Computed values

According to ωB97M-V/SMD//B3LYP-D4 with 12 explicit outer waters plus a DLPNO-CCSD(T) correction found without them, the aqueous equilibrium [Pd(SO4)(H2O)3] + SO4²⁻ ⇌ [Pd(SO4)2(H2O)2]²⁻ + H2O (ligand, in any protonation state: sulfate) (remark: the same calculation in ωB97M-V/SMD missed its lab check; the method's mean absolute error on like measurements is 2.3 log units) has a binding constant expressed as log10 K at 25 °C of -2.2.